DFT results

PBEsol + Landauer transport run on bcc molybdenum (110) junction containing 7.1 hydrogen atoms per square nanometre at the interface, bottom-to-top order, close-packed directions parallel (remark: the same calculation in r2SCAN missed its lab check on sharp joins of pure metals; an idealized interface) finished: specific resistance = 0.228 fΩ m², mean electron reflection probability = 21.4 %, Landauer conductance per area = 0.9379 ×10¹⁵ S/m²
PBE0-D3(BJ) run on the gas-phase reaction In(SH)3 → In(SH)2 + SH finished: In-S distance to the leaving ligand in the reactant = 2.378 Å, total Wiberg-Mayer bond order to the leaving ligand = 1.01, relaxed force constant of the bond that breaks = 188 N/m, Bader charge on the leaving ligand in the reactant = -0.43 e, electronic dissociation energy to unrelaxed fragments = 309 kJ/mol
r2SCAN on r2SCAN+rVV10 geometries run on (101) face of alpha-cristobalite SiO₂ carrying 4.9 hydroxyls per square nanometre as single silanols, C atom (in C2H7HfO3; bonded to 3 H and O; one of 2 alike) of the adsorbed product of the step O-Hf(OMe)3* + H2O → O-Hf(OH)(OMe)2* + MeOH (earlier: Hf(OMe)4 monomer binds at O-H and loses OMe as MeOH), coverage 0.61 × 10¹⁴ cm⁻² (remark: the product may have lower forms) finished: Bader charge of C (ground state) = 0.60 e, Bader charge of C (with the core hole, counting its charge) = -0.53 e, adsorbate's gain of Bader electrons with the core hole (which overstates the charge transfer) = 0.09, range of the initial-state C 1s shifts over the like atoms (highest less lowest) = 0.16 eV
ωB97M-V//ωB97X-D3(BJ) run on gas-phase dissociative ionization e⁻ + WOCl4(NHMe2) → WCl4(NHMe2)⁺ + O + 2 e⁻ (remark: not checked against measurements) finished: thermochemical threshold energy at 0 K = 13.07 eV
r2SCAN run on Be/Hf co-doped zinc-blende AlN (16.7% Be and 16.7% Hf, as fractions of cation sites), σ = 0, single SQS configuration, Al₃₂Be₈Hf₈N₄₈ (remark: not checked against measurements; sensitive to the k-mesh or electronic state) finished: energy relative to the wurtzite phase = 59.2 meV per formula unit
ωB97M-V/SMD//B3LYP-D4 run on second intermediate in the aqueous oxidation of the Al-Sb bond of Al(OH)2(H2O)-SbH2 (a cluster model of AlSb) by H2O2, 3 further explicit waters, etchant at 1 mol/L, multistep oxidation; at this point: with the bond whole and a new group other than water on the metal finished: Al-Sb Wiberg bond order (bond to the leaving group) = 0.90, intrinsic atomic orbital charge on the central Al = 1.23 e, intrinsic atomic orbital charge on the leaving Sb = -0.04 e
ωB97M-V//ωB97X-D3(BJ) run on gaseous SF2Cl, name: chlorodifluorosulfur finished: change in the cation's energy on relaxing from the neutral's geometry = -2.27 eV, change in the anion's energy on relaxing from the neutral's geometry = -1.14 eV
r2SCAN with HSE06 band edges run on ferroelectric orthorhombic hafnium oxide, Be-on-Hf substitution, at the chemical-potential limit giving the lowest formation energy, Δμ(Be) = -4.85 eV, Δμ(Hf) = -9.15 eV (elemental references) (remark: not checked against measurements) finished: formation energy with Fermi level at valence band top (charge 0) = 4.26 eV, formation energy with Fermi level at valence band top (charge -2) = 7.11 eV, formation energy with Fermi level in mid gap = 1.02 eV
r2SCAN + Landauer transport run on TaC(001)/Rh(111) (rock-salt/fcc) heterostructure, from bottom to top, interface supercell of 3:5 surface cells, strain no more than 2.2%, close-packed rows 14° off those of the crystal before (remark: this method missed its lab check on sharp joins of pure metals; an idealized interface; it has moments that may be an artifact) finished: specific resistance = 1.33 fΩ m², mean electron reflection probability (incident from the lower TaC) = 49.0 %, mean electron reflection probability (incident from the upper Rh) = 78.7 %, Landauer conductance per area = 0.4798 ×10¹⁵ S/m²
RPBE on rescaled r2SCAN geometries run on Os (osmium) (P6₃/mmc), freestanding (0001) thin film (t = 1.73 nm), 8 atomic layers thick, [11̄00] transport direction, T = 300 K (remark: not checked against measurements) finished: ballistic conductance per width = 29.5 G₀/nm, ballistic conductance per cross-sectional area = 1.31 ×10¹⁵ S/m², ratio to the bulk's ballistic conductance per area = 1.17, ratio to the bulk's conductivity (at the same constant relaxation time) = 1.00
transition-state theory on rev-vdW-DF2//r2SCAN+rVV10 (no better than guessing on published processes) run on bare Cu(111) as against amorphous SiO₂ with 4.1 × 10¹⁴ OH/cm², initial uptake of bis(cyclopentadienyl)cobalt after the inhibitor butanethiol (100 Pa; a full layer wherever it stays), at 10 Pa precursor (remark: this method missed its lab check on sticking probabilities; first steps on ideal surfaces, not a film's selectivity; one patch of a glass that a learned potential made; the slab has a lower form; this approach missed its lab check on selectivity; uptake on Cu(111) is rough) finished: log10 of the uptake rate on Cu(111) over that on SiO2 (150 °C) = -28.1, log10 of the uptake rate on Cu(111) over that on SiO2 (250 °C) = -23.7
r2SCAN run on wurtzite Al₀.₆₇Sc₀.₃₃N doped with 16.7% Y on the cation sites, (0001) film, +3% biaxial strain, one Al₂₄Sc₁₆Y₈N₄₈ SQS (remark: the same calculation in r2SCAN+rVV10 missed its lab check) finished: electromechanical coupling kt² = 36.6 %